First-principles data

PBEsol+DMFT run on SrMn₂Sb₂ (P3̄m1, #164), sulfur on the antimony site (S_Sb), substitution level 1/12 finished: largest paramagnetic-state d-shell local moment at long times = 4.748 Bohr magnetons, instantaneous d-shell moment (maximum over sites) = 4.776 Bohr magnetons
PBEsol+DMFT run on K₂CuPbN₆O₁₂ (Fmmm, #69), neutral potassium vacancy defect (Vac_K), 44-site supercell finished: largest paramagnetic-state d-shell local moment at long times = 0.062 Bohr magnetons, instantaneous d-shell moment (maximum over sites) = 0.415 Bohr magnetons
PBEsol+DMFT run on NbNi₂ (Fd3̄m, #227), gold on the nickel site (Au_Ni), substitution level 1/16 finished: largest paramagnetic-state d-shell local moment at long times = 0.317 Bohr magnetons, instantaneous d-shell moment (maximum over sites) = 1.791 Bohr magnetons
PBEsol+DMFT run on Ti₅Co₆Cu (Immm, #71) finished: largest paramagnetic-state d-shell local moment at long times = 0.273 Bohr magnetons, instantaneous d-shell moment (maximum over sites) = 1.617 Bohr magnetons, effective mass enhancement = 1.421
PBEsol+DMFT run on L12 TiCo₃ (Pm3̄m, #221), hafnium on the titanium site (Hf_Ti), substitution level 1/8 finished: largest paramagnetic-state d-shell local moment at long times = 0.386 Bohr magnetons, instantaneous d-shell moment (maximum over sites) = 1.617 Bohr magnetons
PBEsol+DMFT run on RuS (P4/nmm, #129), atomically thin sheet, layer count 1 finished: largest paramagnetic-state d-shell local moment at long times = 0.054 Bohr magnetons, instantaneous d-shell moment (maximum over sites) = 1.536 Bohr magnetons, effective mass enhancement = 1.138
PBEsol+DMFT run on CaNi₄O₈ (R3̄m, #166), copper on the nickel site (Cu_Ni) (site 1 of 2), substitution level 1/8 finished: largest paramagnetic-state d-shell local moment at long times = 1.798 Bohr magnetons, instantaneous d-shell moment (maximum over sites) = 1.854 Bohr magnetons
PBEsol+DMFT run on Al₂MnWO₈ (100) surface (Cmmm, #65), slab thickness = 9.3 Å finished: largest paramagnetic-state d-shell local moment at long times = 3.932 Bohr magnetons, instantaneous d-shell moment (maximum over sites) = 4.021 Bohr magnetons
PBEsol+DMFT run on Ti₂CF₂ MXene, atomically thin sheet, number of layers: 3 finished: largest paramagnetic-state d-shell local moment at long times = 0.121 Bohr magnetons, instantaneous d-shell moment (maximum over sites) = 1.474 Bohr magnetons, effective mass enhancement = 1.203
PBEsol+DMFT run on Mn₃Pd₁₂Sb (P4/mmm, #123) finished: largest paramagnetic-state d-shell local moment at long times = 4.110 Bohr magnetons, instantaneous d-shell moment (maximum over sites) = 4.191 Bohr magnetons
PBEsol+DMFT run on VIrCoGa (F4̄3m, #216), neutral gallium vacancy defect (Va_Ga), 32-site supercell finished: largest paramagnetic-state d-shell local moment at long times = 1.140 Bohr magnetons, instantaneous d-shell moment (maximum over sites) = 1.888 Bohr magnetons
PBEsol+DMFT run on Cr6AlGe (Pm-3) finished: largest paramagnetic-state d-shell local moment at long times = 0.197 Bohr magnetons, instantaneous d-shell moment (maximum over sites) = 1.966 Bohr magnetons, effective mass enhancement = 1.281
PBEsol+DMFT run on Co₆BSi₂ (P6̄2m, #189), neutral silicon vacancy defect (Vac_Si), 27-site supercell finished: largest paramagnetic-state d-shell local moment at long times = 0.562 Bohr magnetons, instantaneous d-shell moment (maximum over sites) = 1.509 Bohr magnetons
PBEsol+DMFT run on Mn2HfSnO6 (R3), In substituting for Mn (6-fold site), 1 in 8 finished: largest paramagnetic-state d-shell local moment at long times = 4.850 Bohr magnetons, instantaneous d-shell moment (maximum over sites) = 4.865 Bohr magnetons
PBEsol+DMFT run on A15 Mo₃Pt (Pm3̄n, #223) finished: largest paramagnetic-state d-shell local moment at long times = 0.124 Bohr magnetons, instantaneous d-shell moment (maximum over sites) = 1.780 Bohr magnetons
PBEsol+DMFT run on RhAuP₂O₈ (C2/m, #12) finished: largest paramagnetic-state d-shell local moment at long times = 0.000 Bohr magnetons, instantaneous d-shell moment (maximum over sites) = 1.052 Bohr magnetons
PBEsol+DMFT run on CrMnRh6 (P-6m2), neutral Rh vacancy (site 2 of 2), 24-atom cell finished: largest paramagnetic-state d-shell local moment at long times = 3.566 Bohr magnetons, instantaneous d-shell moment (maximum over sites) = 3.758 Bohr magnetons
PBEsol+DMFT run on VRh₂Ga (I4/mmm, #139), neutral vanadium vacancy defect (Va_V), 32-site supercell finished: largest paramagnetic-state d-shell local moment at long times = 0.421 Bohr magnetons, instantaneous d-shell moment (maximum over sites) = 1.826 Bohr magnetons
PBEsol+DMFT run on MgCo2Sn (P4/mmm), Ga substituting for Sn, 1 in 8 finished: largest paramagnetic-state d-shell local moment at long times = 0.251 Bohr magnetons, instantaneous d-shell moment (maximum over sites) = 1.352 Bohr magnetons
PBEsol+DMFT run on InNiO₃ (112̄0) surface (R3c, #161), slab thickness = 10.4 Å finished: largest paramagnetic-state d-shell local moment at long times = 1.019 Bohr magnetons, instantaneous d-shell moment (maximum over sites) = 1.482 Bohr magnetons
PBEsol+DMFT run on Ta₄Cr₃ (Cmmm, #65), vanadium on the tantalum site (15-fold site), substitution level 1/16 finished: largest paramagnetic-state d-shell local moment at long times = 0.291 Bohr magnetons, instantaneous d-shell moment (maximum over sites) = 1.987 Bohr magnetons
PBEsol+DMFT run on Fe3Ge (Fm-3m) finished: largest paramagnetic-state d-shell local moment at long times = 2.408 Bohr magnetons, instantaneous d-shell moment (maximum over sites) = 2.649 Bohr magnetons
PBEsol+DMFT run on YMn₂Si₂ (100) surface (I4/mmm, #139), slab thickness = 5.8 Å finished: largest paramagnetic-state d-shell local moment at long times = 2.865 Bohr magnetons, instantaneous d-shell moment (maximum over sites) = 3.155 Bohr magnetons
PBEsol+DMFT run on MgV₂HfO₆ (R3, #146) finished: largest paramagnetic-state d-shell local moment at long times = 1.938 Bohr magnetons, instantaneous d-shell moment (maximum over sites) = 2.142 Bohr magnetons
PBEsol+DMFT run on MnFe₂Al (F4̄3m, #216) finished: largest paramagnetic-state d-shell local moment at long times = 2.278 Bohr magnetons, instantaneous d-shell moment (maximum over sites) = 2.872 Bohr magnetons
PBEsol+DMFT run on β-Al₂TiO₅ (Cmcm, #63) finished: largest paramagnetic-state d-shell local moment at long times = 0.054 Bohr magnetons, instantaneous d-shell moment (maximum over sites) = 1.172 Bohr magnetons
PBEsol+DMFT run on Mn3Ge (P63/mmc) finished: largest paramagnetic-state d-shell local moment at long times = 1.520 Bohr magnetons, instantaneous d-shell moment (maximum over sites) = 2.420 Bohr magnetons
PBEsol+DMFT run on Co₂Pt₃ (I4/mmm, #139) finished: largest paramagnetic-state d-shell local moment at long times = 1.313 Bohr magnetons, instantaneous d-shell moment (maximum over sites) = 1.806 Bohr magnetons
PBEsol+DMFT run on Hf₂MnIr (110) surface (P4/mmm, #123), slab thickness = 4.5 Å finished: largest paramagnetic-state d-shell local moment at long times = 2.388 Bohr magnetons, instantaneous d-shell moment (maximum over sites) = 2.918 Bohr magnetons
PBEsol+DMFT run on Ba₂HfFeO₆ (Fm3̄m, #225), neutral antisite hafnium on the barium sublattice (Hf_Ba), 30-site supercell finished: largest paramagnetic-state d-shell local moment at long times = 4.700 Bohr magnetons, instantaneous d-shell moment (maximum over sites) = 4.728 Bohr magnetons
PBEsol+DMFT run on Ni6Zn2C (Fm-3m), (111) surface, 12.5 Å film finished: largest paramagnetic-state d-shell local moment at long times = 0.088 Bohr magnetons, instantaneous d-shell moment (maximum over sites) = 1.006 Bohr magnetons, effective mass enhancement = 1.341
PBEsol+DMFT run on RhCo₂ (100) surface (P4/nmm, #129), slab thickness = 5.2 Å finished: largest paramagnetic-state d-shell local moment at long times = 1.456 Bohr magnetons, instantaneous d-shell moment (maximum over sites) = 1.833 Bohr magnetons, effective mass enhancement = 3.129